formula & symmetry & theory & result \\
\hline
Cs2UF8 & Imm2 & HSE06 hybrid DFT & calculated minimum direct band gap 4.65 eV; calculated band gap in the presence of spin-orbit coupling 4.09 eV; calculated E$_g$^dir (with SOC) 4.09 eV \\
Ba$_3$Si$_4$P$_6$ & P2$_1$/m, #11 & HSE06 hybrid DFT & calculated minimum direct band gap 1.08 eV; calculated band gap in the presence of spin-orbit coupling 1.08 eV \\
AcBiF$_{8}$Na$_{2}$ & Pmmm & HSE06 hybrid DFT & calculated minimum direct band gap 6.73 eV; calculated band gap in the presence of spin-orbit coupling 5.36 eV; calculated E$_g$^dir (with SOC) 5.84 eV \\
Th2(BO4)(PO4) & P21/c & r2SCAN meta-GGA & calculated minimum direct band gap 5.18 eV; calculated band gap in the presence of spin-orbit coupling 5.07 eV \\